{"compound": "scandium carbodiimide", "space_group": "R-3c", "system": "temperature: 300, grain: 20, mass of: Sc, mass: 114.8", "method": "Boltzmann equation in the hybrid HSE06, with Sc's mass set to 114.8", "average lattice thermal conductivity at room temperature for a grain size of 20 nm (BTE, HSE06, atomic mass of one element changed) [W m⁻¹ K⁻¹]": 2.45}
{"compound": "ZnSnNb2O8", "space_group": "C2/c", "system": "temperature: 300, grain: 20, mass of: Sn, mass: 47.9", "method": "Boltzmann equation in the hybrid HSE06, with Sn's mass set to 47.9", "average lattice thermal conductivity at room temperature for a grain size of 20 nm (BTE, HSE06, atomic mass of one element changed) [W m⁻¹ K⁻¹]": 2.48}
{"compound": "beta-Y2Si2O7", "space_group": "C2/m", "system": "temperature: 300, grain: 20, mass of: Y, mass: 114.8", "method": "Boltzmann equation in the hybrid HSE06, with Y's mass set to 114.8", "average lattice thermal conductivity at room temperature for a grain size of 20 nm (BTE, HSE06, atomic mass of one element changed) [W m⁻¹ K⁻¹]": 3.56}